Compound	System	Theory	Remark	Carbon-13 contact hyperfine coupling [MHz]	¹³C anisotropic hyperfine parameter b (A∥ = a + 2b) [MHz]
4H-SiC	vacant Si site adjacent to a H interstitial, 4H polytype, charge 0, spin 3/2, on the hexagonal site of Si, about C3v symmetry, nucleus: C with 4 Si at 1.88 to 1.89 Å, 2.91 Å from the atom with the most spin, mean of 3 alike	r²SCAN on HSE06 geometries	a state with opposed spins is lower; not HSE06's ground state; in a test radical the isotropic part was over 25% off the all-electron value	6.56	1.73